crystal & symmetry & system & functional & remark & energy of defect formation with the Fermi level at the gap centre [eV] & equilibrium charge state for a mid-gap Fermi level [e] & ΔE$_f$(q = +1) with the Fermi energy at the VBM [eV] & ΔE$_f$(q = 0) with the Fermi energy at the VBM [eV] \\
\hline
MgZnO2 & Pmc21 & Fe on Zn's site, an ordered alloy, with the pure elements as reservoirs & HSE06 & a hybrid suits this metal reservoir poorly; not checked against measurements & -0.90 & 1 & -2.83 & 0.15 \\